PBE0@PBE gives ordered W0.25Mo0.75S1.5Se0.5 [#8] (P = 2 GPa) a computed smallest valence-to-conduction band gap at the same k-point of 2.608 eV.
RPBE gives elemental silver a computed VBM–CBM gap of 0.00 eV. Experiment gives it a band gap of 0 eV (a metal, no gap).
PBEsol gives Cd2SSe [P3m1] a direction-averaged hole mass m_h (harmonic mean) of 0.230 m_0.
PBE predicts that FeCrB8 [#10] ((001)-plane biaxial strain: +2.4%, cell clamped out of plane) (remark: doubtful: the average over energy may be far from the value at the Fermi level itself, and can even change the other way) has an average DOS within approximately ±0.2 eV of the Fermi level of 0.176 states/eV per atom.